DFT results

Calculations on Hg8S3SeTe4 (P3m1, No. 156) with DFT (LDA) yield a mixing enthalpy with respect to P3m1 Hg2SeTe and P3m1 Hg2STe of -0.363 meV/atom.
Calculations on Hg4SSeTe2 (Pm, No. 6) with Stillinger-Weber (force field) yield a mixing enthalpy with respect to P3m1 Hg2SeTe and P3m1 Hg2STe of -0.020 meV/atom.
Calculations on Hg8SSe3Te4 (P3m1, No. 156) with DFT-PBE (remark: doubtful: it includes the strain energy of another functional's geometry) yield a mixing enthalpy with respect to P3m1 Hg2SeTe and P3m1 Hg2STe of -0.296 meV/atom.